First-principles data

Q: What does DFT (r2SCAN) give for Co3Y2Si5 (12-1) (C2/c) (outermost layer Co3Y2Si5, subsurface Co3Y2Si5)?
A: The surface relaxation Δz of the outer Y atoms (relative to the slab center, outward positive) is -0.03 Å.

Q: What does DFT (r2SCAN) give for the (111) surface of Ru3Sn7 (Im-3m) (ending in Sn over Ru3Sn3)?
A: The surface relaxation Δz of the outer Sn atoms (relative to the slab center, outward positive) is -0.04 Å.

Q: What does DFT (r2SCAN) give for the (11-2) surface of Gd5Ru2O12 (C2/m) (ending in O over RuO4)?
A: The surface relaxation Δz of the outer O atoms (relative to the slab center, outward positive) is -0.04 Å.

Task: estimate the r²SCAN+rVV10 result for the (0001) surface of ZrMo2O8 (P-3m1) (ending in O over Mo).
Answer: surface relaxation Δz of the outer O atoms (relative to the slab center, outward positive) 0.02 Å

Q: What does r²SCAN+rVV10 give for Ga4Ba7Sb9 (010) (Pmmn) (outermost layer Ba, subsurface Sb and 2 Sb)?
A: The surface relaxation Δz of the outer Ba atoms (relative to the slab center, outward positive) is -0.41 Å.

Task: estimate the DFT (r2SCAN) result for Pt6B (110) (C2/c) (outermost layer Pt, subsurface B, Pt and Pt).
Answer: surface relaxation Δz of the outer Pt atoms (relative to the slab center, outward positive) -0.27 Å

Task: estimate the DFT (r2SCAN) result for face-centered cubic elemental rhodium (100) (outermost layer Rh, subsurface Rh).
Answer: surface relaxation Δz of the outer Rh atoms (relative to the slab center, outward positive) -0.07 Å

Task: estimate the DFT (r2SCAN) result for the (010) surface of Al2O3 (Pna21) (ending in O over half a plane of O and Al).
Answer: surface relaxation Δz of the outer O atoms (relative to the slab center, outward positive) 0.07 Å